1. Cr2O2BrF (Pmm2, orthorhombic): r2SCAN+U+rVV10 net magnetization 0.83 T
2. Cs2AgCeBr6 (Fm-3m): r2SCAN+U net magnetization 0.031 T
3. RhIrPt14 (Amm2): DFT-r2SCAN net magnetization 0.25 T, spin polarization ratio at the Fermi level 2 %
4. PbGa2UBr8 (P2/m): r2SCAN+U net magnetization 0.053 T